Simulation summary

## Si substituting for Mo at the coincidence interface of tetragonal MoSi2(110) with Ti(0001), area per antisite 0.71 nm², commensurate at 4:9 surface cells, twist angle of 0.1°, in-plane strains of 2.8% and 2.5% in Ti
RPBE results
remark: the same calculation in r2SCAN missed its lab check; an idealized interface, with no sites tried inside the Ti; the conductor would break within itself first
Rice-Wang change in the work of separation per antisite atom (negative if embrittling) (antisite atom on the Ti fracture surface): 0.09 eV